Simulation summary

Crystal	Symmetry	Method	Remark	Result
triclinic CsLi2OsBr8 (cesium lithium osmium bromide)	P-1, no. 2	r²SCAN+rVV10	-	field gradient Vzz (Os) -12.6 ×10²¹ V/m²; field gradient's asymmetry (Os) 0.21; quadrupole coupling size (Os) 263 MHz; highest NQR line (Os) 132 MHz
Ga7Se10	R32	r²SCAN + spin-orbit coupling	The holes are so heavy that they may hop rather than move in bands, which the calculation assumes	undoped Seebeck coefficient with scattering by density of states (900 K) -1027 μV/K